DFT results

| Formula | Symmetry | Case | Functional | Result |
|---|---|---|---|---|
| dehydroxylated pyrophyllite (Al₂Si₄O₁₁) | - | - | DFT-HSE06 | calculated E_g^dir 6.13 eV |
| Ca₂Ni₂Zn | No. 71 | - | r2SCAN+rVV10 | formation enthalpy -0.2 eV/atom |
| Bi₄Te₅Se | No. 8 | (201̄) surface | r2SCAN+rVV10 | γ_surf 0.4 J/m2 |
| GdHf₂N₃ | No. 164 | (101̄3) surface | DFT-r2SCAN | γ_surf 1.7 J/m2 |